First-principles data

Crystal; Space group; System; Method; Remark; Substitution energy [eV]
Sb2Se2Te; R-3m; Ge-on-Sb substitution (Ge_Sb), under +3% of biaxial strain in the (0001) plane (on the ordered crystal's own axes), 1 in 14; r²SCAN; doubtful: it includes the strain energy of another functional's geometry; 0.6
Ge7Si; R3; In substituting for Si, 1 in 4; GGA-PBEsol; -; -0.1
Ru-Ni-Al compound RuNiAl2; Fm-3m; Au-on-Ni substitution (Au_Ni), 1 in 8; rev-vdW-DF2; doubtful: it includes the strain energy of another functional's geometry; 1.1
GeSi2; P-3m1; Ga-on-Si substitution (Ga_Si) (next to 1 Ge and 3 Si), under -1.2% of biaxial strain in the (0001) plane ({111} on the underlying cubic axes), 1 in 36; LDA; doubtful: it includes the strain energy of another functional's geometry; 0.4
ordered Ge0.25Si0.75C; P3m1; B-on-C substitution (B_C) (site 1 of 4), 1 in 16; GGA-PBEsol; -; 1.9
PbSnSTe; R3m; Bi-on-Sn substitution (Bi_Sn), 1 in 7; PET-OMAD-S (machine-learned potential); -; 0.4
ZrMoS4; Pmmn; Lu substituting for Zr, 1 in 4; PBE+D3(BJ); doubtful; 0.7
ordered HfTa0.5Nb0.5N2; P3m1; Zr-on-Ta substitution (Zr_Ta), 1 in 4; GGA-PBE; -; -1.3
Y3Sc2InN6 (yttrium scandium indium nitride); P3m1; Sr-on-Y substitution (Sr_Y) (site 3 of 3), 1 in 9; r²SCAN; -; 3.7
gallium(III) antimonide-I; -; Sn-on-Sb substitution (Sn_Sb), 1 in 16; PET-OMAD-S (machine-learned potential); -; 0.6
BaPtSb; P-6m2; Pb substituting for Sb, 1 in 8; PET-OMat-S (machine-learned potential); -; 1.1
Hf2CN; P-3m1; Ti-on-Hf substitution (Ti_Hf), 1 in 18; r²SCAN; -; 0.4
barium lithium fluoride; Pm-3m; Co-on-Li substitution (Co_Li), 1 in 8; revPBE; doubtful: it includes the strain energy of another functional's geometry; 5.5
CsRbAgSbCl6; F-43m; As-on-Sb substitution (As_Sb), 1 in 4; GGA-PBEsol; -; 0.7
AlB3P2Sb2; Cmm2; Se substituting for P, 1 in 8; r²SCAN; -; 0.9
ordered Si2.5Ge1.5C; C2; Sn-on-Ge substitution (Sn_Ge) (site 1 of 2), 1 in 9; RPBE; doubtful: it includes the strain energy of another functional's geometry; 0.5